Calculated properties

In the lab, Sn3O2(OH)2 (hydroromarchite) shows a density of 4.8 g/cm³ (from X-ray cell). Sn3O2(OH)2 (P-42_1c) was studied in r²SCAN+rVV10, where its density ρ equals 5.10 g/cc, its formation energy with respect to competing phases equals 35 meV atom⁻¹ and its cohesive energy equals 4.24 eV/atom.